Cr₅Bi₂O₁₈(001) [C2] was studied in r²SCAN+rVV10, where its semilocal ionisation energy equals 8.98 eV and its semilocal electron affinity equals 7.12 eV. Ba₂AsF(102) [P2₁/c] was studied in r²SCAN+rVV10, where its semilocal ionisation energy equals 2.66 eV and its semilocal electron affinity equals 1.13 eV. CdMg₂Te₃(001) [Pnnm] was studied in r²SCAN+rVV10, where its semilocal ionisation energy equals 5.81 eV and its semilocal electron affinity equals 3.48 eV. MgLi₂O₂(112̄0) [P3̄m1] (atoms: as cut) was studied in r²SCAN+rVV10, where its semilocal ionisation energy equals 5.62 eV and its semilocal electron affinity equals -0.30 eV. NiGeO₄(100) [Pnma] was studied in r²SCAN+rVV10, where its semilocal ionisation energy equals 8.28 eV and its semilocal electron affinity equals 7.25 eV. Within r²SCAN+rVV10, the (101) surface of BiScO4 [P2/c] (remark: about 1.5 eV less on a face of like energy) is found to have a semilocal ionisation energy of 7.16 eV and a semilocal electron affinity of 5.29 eV. Within r²SCAN+rVV10, GaMgIO₆(110) [P4₂nm] is found to have a semilocal ionisation energy of 8.62 eV and a semilocal electron affinity of 6.77 eV. The (10-13) surface of RbBiSe2 [P63/mmc] was studied in r²SCAN+rVV10 (remark: about 0.7 eV more on a face of like energy), where its semilocal ionisation energy equals 4.55 eV and its semilocal electron affinity equals 3.16 eV. Ti₃B₄O₁₂(0001) [R3̄] was studied in r²SCAN+rVV10, where its semilocal ionisation energy equals 8.23 eV and its semilocal electron affinity equals 5.63 eV. Re₂NiZn₂TeO₁₄(0001) [P3̄1c] was studied in r²SCAN+rVV10, where its semilocal ionisation energy equals 9.31 eV and its semilocal electron affinity equals 7.62 eV. Within r2SCAN, Y₂CaO₄(001) [Pnma] is found to have a semilocal ionisation energy of 6.08 eV and a semilocal electron affinity of 1.82 eV. Within r²SCAN+rVV10, CuAgLiCs₃TeS₂(102̄) [P2₁/m] (remark: about 0.9 eV less on a face of like energy; a learned potential puts a cut that couldn't be used 0.07 J/m² lower; the crystal distorts in a learned potential) is found to have a semilocal ionisation energy of 2.04 eV and a semilocal electron affinity of 0.88 eV. AlMg₂LiTe₄(110) [I4̄2m] (against: water) was studied in r²SCAN+rVV10 (remark: about 0.4 eV less on a face of like energy), where its semilocal ionisation energy equals 6.06 eV and its semilocal electron affinity equals 3.13 eV. ReAlMnO₇(0001) [P3̄] was studied in r²SCAN+U+rVV10, where its semilocal ionisation energy equals 7.96 eV and its semilocal electron affinity equals 5.46 eV. Sn₂AlI₃Cl₄(0001) [P3̄] was studied in r²SCAN+rVV10, where its semilocal ionisation energy equals 6.86 eV and its semilocal electron affinity equals 5.24 eV. Within r2SCAN, the (001) surface of GeNb2Mo2S8 [Cmce] (against: TiO2) is found to have a semilocal ionisation energy of 4.80 eV and a semilocal electron affinity of 4.10 eV. Within r²SCAN+rVV10, InNHCl(010) [Pmn2₁] is found to have a semilocal ionisation energy of 6.93 eV and a semilocal electron affinity of 4.59 eV. Within r²SCAN+rVV10, Re₂PdZn₂TeO₁₄(0001) [P3̄1c] is found to have a semilocal ionisation energy of 9.09 eV and a semilocal electron affinity of 6.83 eV. Within r²SCAN+rVV10, the (001) surface of CaU2O2Cl10 [P-1] is found to have a semilocal ionisation energy of 8.30 eV and a semilocal electron affinity of 6.48 eV. Within r²SCAN+rVV10, AgLiRb₂TeS(001) [P2/m] is found to have a semilocal ionisation energy of 2.35 eV and a semilocal electron affinity of 0.29 eV. Within r²SCAN+rVV10, the (110) surface of FeZrTe [F-43m] is found to have a semilocal ionisation energy of 3.69 eV and a semilocal electron affinity of 2.33 eV. CrScBiO₇(0001) [P3̄] was studied in r²SCAN+rVV10, where its semilocal ionisation energy equals 9.13 eV and its semilocal electron affinity equals 7.86 eV. Y₃O₄HSe(0001) [R3̄m] was studied in r²SCAN+rVV10, where its semilocal ionisation energy equals 2.39 eV and its semilocal electron affinity equals -0.14 eV. Within r²SCAN+rVV10, MoW₂V₂O₁₄(001) [P1] is found to have a semilocal ionisation energy of 9.05 eV and a semilocal electron affinity of 7.01 eV. Within r2SCAN, BaLi₂O₂(001) [P4/mbm] (remark: the crystal distorts in a learned potential) is found to have a semilocal ionisation energy of 2.58 eV and a semilocal electron affinity of -0.29 eV. Within r²SCAN+rVV10, the (001) surface of BaHfN2 [P4/nmm] is found to have a semilocal ionisation energy of 2.15 eV and a semilocal electron affinity of 0.54 eV. Within r²SCAN+rVV10, GaClF₂(100) [C2/m] is found to have a semilocal ionisation energy of 8.45 eV and a semilocal electron affinity of 3.92 eV. Within r²SCAN+rVV10, V₂Ni₂O₇(0001) [P3̄] is found to have a semilocal ionisation energy of 8.79 eV and a semilocal electron affinity of 7.63 eV. TbCsTeCl₂(101) [Pnma] (against: Si) was studied in r²SCAN+rVV10 (remark: 4f levels left out), where its semilocal ionisation energy equals 4.69 eV and its semilocal electron affinity equals 2.58 eV. Within r²SCAN+rVV10, B1 AlN(100) (atoms: as cut, against: Si) is found to have a semilocal ionisation energy of 4.26 eV and a semilocal electron affinity of -1.32 eV. Experimentally, AlN (P63mc) has an ionisation energy of 9.5 eV (air-exposed epitaxial film, unchanged after sputter and anneal, synchrotron ARUPS). Experimentally, AlN (phase not stated) has an electron affinity of 1.9 eV (clean surface, approximate). Pt₄LiNa₃As₄S₈(001) [P1] (against: InP) was studied in r²SCAN+rVV10, where its semilocal ionisation energy equals 4.93 eV and its semilocal electron affinity equals 3.13 eV. Within r2SCAN, MgCs₂O₂(010) [Ibam] is found to have a semilocal ionisation energy of 1.81 eV and a semilocal electron affinity of -0.75 eV.